Computed values

2H-moly disulfide [P6$_{3}$/mmc, #194], fluorine-on-sulfur substitution neighboring an oxygen-on-sulfur substitution (FS–OS), 2H polytype, at the measured lattice, charge +1, atom: Mo with 1 O at 2.04 Å, 1 F at 2.22 Å and 4 S at 2.38 Å, 2.0 Å from the defect by HSE06 ΔSCF on r2SCAN geometries (remark: such values missed their lab check, which had only other elements) → binding-energy shift of the Mo 3d photoemission peak from its position in the defect-free material 1.01 eV